First-principles data

ordered Hf₀.₅Zr₀.₅Se₂ (space group Pc) by rev-vdW-DF2 -> hole mass (harmonic mean over directions) 0.281 m_e
Mg5STe4 (space group I-4m2) by LMBJ (remark: doubtful) -> hole mass (harmonic mean over directions) 0.645 m_e
CsRb₂MgBr₅ (space group Immm) by DFT-HSE06 (remark: doubtful) -> hole mass (harmonic mean over directions) 2.218 m_e
Hf₂ZrSnS₈ (space group Pm), freestanding sheet, 1 layer by rev-vdW-DF2 -> hole mass (harmonic mean over directions) 0.382 m_e
ordered GaSe₀.₅S₀.₅ (space group R3m), freestanding sheet, 3 layers by DFT (LDA) -> hole mass (harmonic mean over directions) 3.091 m_e
Ag₂CdSiSSe₃ (space group Cm) by r²SCAN+D3(BJ)-ATM -> hole mass (harmonic mean over directions) 0.740 m_e
K2HfH2F4 (space group Amm2) by DFT (LDA) (remark: doubtful) -> hole mass (harmonic mean over directions) 3.140 m_e
BiSb3Ge2O10 (space group P1) by DFT-PBEsol -> hole mass (harmonic mean over directions) 2.132 m_e, energy of mixing from Bi2GeO5 and Sb2GeO5 in the Cmc21 structure -0.989 meV/atom